Simulation summary

Ba5Sb3 (No. 193); r2SCAN meta-GGA (remark: the magnetic order is undecided); net moment 0.12 μB/atom
KAg7Mg16Al8Te32 (No. 121); HSEsol; net moment 0.00 μB/atom
potassium tetraselenoantimonate (No. 161); r2SCAN+rVV10; net moment 0.00 μB/atom
scheelite-type strontium molybdate (No. 88); HSE06 hybrid DFT; net moment 0.00 μB/atom
HfZr3O (No. 221); r2SCAN meta-GGA; net moment 0.00 μB/atom
Bi2Sn2Te5 (No. 164); r2SCAN+rVV10; net moment 0.00 μB/atom
Co7Pt (P-6m2); r2SCAN meta-GGA; net moment 1.64 μB/atom
ScSe2Br (No. 11); vdW-DF-cx; net moment 0.00 μB/atom
HfGe16Si15S48 (No. 1); r2SCAN+D4; net moment 0.00 μB/atom
K2Pt(CN)4 (Pccn); r2SCAN+rVV10; net moment 0.00 μB/atom
titanium monoselenide (No. 194); DFT-LDA; net moment 0.00 μB/atom
MnZr15O32 (No. 1); r2SCAN meta-GGA (remark: the magnetic order is undecided); net moment 0.06 μB/atom
PtCu6 (No. 166); r2SCAN meta-GGA; net moment 0.00 μB/atom
chalcopyrite MgSnAs2; HSEsol; net moment 0.00 μB/atom
Zr3P (No. 86); r2SCAN meta-GGA; net moment 0.00 μB/atom
Y2CoRu3 (R-3m); r2SCAN meta-GGA; net moment 0.14 μB/atom
GeIrTe (No. 61); r2SCAN meta-GGA; net moment 0.00 μB/atom
Ag3VO4 (C2/c); HSEsol; net moment 0.00 μB/atom
Y10Tl3Sb3 (No. 189); r2SCAN+rVV10 (remark: the magnetic order is undecided); net moment 0.09 μB/atom
Ruddlesden-Popper K3Zn2F7; HSE06 hybrid DFT; net moment 0.00 μB/atom
Tl2SiS3 (No. 2); r2SCAN+rVV10; net moment 0.00 μB/atom
Cu2HgGeSeS3 (No. 8); r2SCAN+rVV10; net moment 0.00 μB/atom
DyAl3C3 (No. 194); r2SCAN meta-GGA (remark: 4f moments left out); net moment 0.00 μB/atom
(NO2)AsF6 (C2/m); r2SCAN+rVV10; net moment 0.00 μB/atom